First-principles data

Compound & Case & Method & Remark & Band position (harmonic approximation) [cm⁻¹] \\
\hline
alpha-cristobalite SiO$_{2}$ (101) surface carrying 4.9 × 10¹⁴ single silanols/cm² & band of the antisymmetric N-C stretch of CH3 bonded to N (mixed with the rock of CH3 bonded to N; one mode per cell) at the reacting site after the step O-H* + SiMe2(NMe2)2 → O-SiMe2(NMe2)* + HNMe2, computational cell 1.6 nm² in area & r2SCAN+rVV10 & such values missed their lab check in r2SCAN+rVV10; the product may have lower forms & 1152 \\